Simulation summary

When Si nitride Si-N bond cleavage by HF + H3O⁺ (Si(OH)3-NHSiF3 cluster, water as solvent) (associative route in 1 M pre-associated etchant with 3 extra explicit solvent waters) is calculated with PBE0-D3(BJ)/SMD//B3LYP-D4 (remark: this method missed its lab check), the Gibbs energy ΔG of the fourth TS (silicon–nitrogen bond cleavage and hydrogen transfer) relative to the separate reactants at 25 °C is 27.9 kJ mol⁻¹ and the relative Gibbs energy of the post-reaction complex (25 °C, separated reactants as zero) is -27.8 kJ mol⁻¹. We ran CCSD(T)//ωB97X-D3(BJ) on the gas-phase dissociative electron attachment e⁻ + Mg(NMe2)(OH) → Mg(NMe2) + OH⁻ (remark: not checked against measurements) and found that its 0 K thermochemical threshold energy is 2.97 eV. When O interstitial in amorphous In-Ga-Zn-O (In:Ga:Zn = 5:1:6) (site hosting a peroxo group at defect charge 0, one O having Zn and In neighbors at 2.04 and 2.22 Å respectively, its partner three In at 2.36, 2.44 and 2.47 Å) is calculated with DFT-HSE06 (remark: a learned potential made the glass; not checked against measurements, and a related check on crystals missed; a single hole may be bound too weakly; one site in one model; includes a lasting rearrangement of the glass), the (0/-1) level's depth below the conduction band minimum is 0.28 eV, the (-1/-2) level's depth below the conduction band minimum is 1.26 eV, the (0/-1) level relative to the valence band maximum is 1.94 eV and the (-1/-2) level relative to the valence band maximum is 0.97 eV. We ran r2SCAN+rVV10 on H2S on θ = 0.5 ML O (threefold hollows, 2×1) on Mo(110) (adsorbed without dissociation, 0.89/nm²) (remark: not checked against measurements; at best metastable, as a reacted form is lower in r2SCAN+rVV10) and found that its adsorption energy, negative when adsorption is favourable is -0.80 eV. We ran HSE06+rVV10 on r2SCAN+rVV10 geometries on one Cr atom on free-standing monolayer 1H-MoSe2 with a vacancy of one Mo and three of its Se neighbours (cut from the upper face) (remark: not checked against measurements; leaving the opening costs more) and found that its penetration barrier from above, relative to the landing site is 0.78 eV and its activation energy for passing through the sheet from below, starting from the landing site is 0.78 eV. When one Re atom on free-standing monolayer h-BN with a single B vacancy whose 3 rim atoms are replaced by O is calculated with RPBE on r2SCAN+rVV10 geometries (remark: the same calculation in r2SCAN+rVV10 missed its lab check; a second code binds it more weakly), the E_bind at the most favourable binding site, free-atom reference, positive when bound is -0.07 eV. When a Zn atom (bonded to 4 O; 3.54 Å from the defect) at interstitial H (charge +1; as a hydroxyl; nearest metals In at 2.4 Å, In at 2.6 Å, In at 2.8 Å, In at 2.9 Å and In at 3.4 Å) in amorphous InGaZnO_x (In/Ga/Zn molar ratio 3/1/2) is calculated with HSE06 on r2SCAN geometries (remark: such values missed their lab check; a learned potential made the glass), the C_Q (e²qQ/h) of ⁶⁷Zn is 37.9 MHz. When a Ga atom (bonded to 4 O; 3.67 Å from the defect) at interstitial H (charge -1; as a hydroxyl; nearest metals Ga at 2.4 Å, Ga at 2.4 Å, Ga at 2.8 Å, Ga at 3.0 Å and Ga at 3.3 Å) in am-Ga2O3 is calculated with LAK on r2SCAN geometries (remark: such values missed their lab check; a learned potential made the glass; metals trap two of the electrons, and in HSE06 such forms are almost never as stable as charge +1; includes a lasting rearrangement of the glass), the quadrupole interaction constant C_Q of the ⁷¹Ga nucleus is -24.0 MHz.